Formula  System  Functional  Remark  Result
a-Ga-Zn-O (cation ratio Ga:Zn = 1:2)  O atom (of those within 4 Å) whose 1s level changes most at an O vacancy holding one H (charge +1)  DFT-r2SCAN  such values missed their lab check; a learned potential made the glass; some sites include a lasting rearrangement of the glass  21-site mean of the magnitude of C_Q = eQV_zz/h for O-17 3.29 MHz; lower end of the range of ¹⁷O C_Q magnitudes across 21 sites 1.63 MHz; maximum absolute nuclear quadrupole coupling constant C_Q of oxygen-17 among 21 sites 5.98 MHz; standard deviation (1σ) of the magnitude of the ¹⁷O quadrupolar coupling constant C_Q over 21 sites 1.35 MHz; mean absolute ¹⁷O NQCC (C_Q) for the 5 sites with a first coordination shell of 1 Ga and 2 Zn 4.76 MHz; mean absolute ¹⁷O NQCC (C_Q) for the 10 sites with a first coordination shell of 1 Ga and 3 Zn 2.42 MHz
amorphous oxide with a metal composition of In:Ga:Zn = 10:1:1  O atom (of those within 4 Å) whose 1s level changes most at an O vacancy (charge 0)  DFT-r2SCAN  such values missed their lab check; a learned potential made the glass; some sites may ionize in a larger cell; some sites aren't minima in HSE06; some sites include a lasting rearrangement of the glass  26-site mean of the magnitude of C_Q = eQV_zz/h for O-17 3.59 MHz; lower end of the range of ¹⁷O C_Q magnitudes across 26 sites 1.10 MHz; maximum absolute nuclear quadrupole coupling constant C_Q of oxygen-17 among 26 sites 6.02 MHz; standard deviation (1σ) of the magnitude of the ¹⁷O quadrupolar coupling constant C_Q over 26 sites 1.49 MHz; mean absolute ¹⁷O NQCC (C_Q) for the 4 sites with a first coordination shell of 2 In and 1 Ga 4.76 MHz; mean absolute value of C_Q(O-17) over the 6 sites bonded to 3 In 5.14 MHz